DFT results

Crystal  Case  Functional  Remark  Result
rosiaite-type CaSb2O6  +0.75% axial strain in the [1-100] direction  PBEsol  without LO-TO splitting  highest phonon wavenumber at q = 0 (without LO–TO splitting) 647 1/cm
alpha-WC  under biaxial strain of -3% in the (0001) plane  PBEsol  -  out-of-plane strain normal to (0001) 1.229 %